At the RPBE//rev-vdW-DF2 level, NH3(ads) → NH2(ads) + H(ads) on acetylacetonate-covered Mo(110) (2.3 ligands/nm²) (1.75 nm² cell, acac: acetylacetonate) (remark: the layer has a lower arrangement that the search missed; the clean surface's cell may differ in width) shows a change in apparent activation energy relative to the clean surface, both measured from the gas phase of 0.28 eV.

At the RPBE//rev-vdW-DF2 level, the reaction Rh(EtCp)(chd)* + O* → Rh(cyclo[C(CHCH3)CHCHCHCH])(chd)* + OH* on Rh(111) precovered with 7.6 O per nm² (1.57 nm² cell, chd: 1,3-cyclohexadiene) (remark: the layer has a lower arrangement that the search missed; the layer rearranges into a lower form than its reference; the search may have missed a lower arrangement of the layer; it binds differently on the clean surface; the clean surface's cell may differ in width) shows a change in apparent activation energy relative to the clean surface, both measured from the gas phase of 0.29 eV.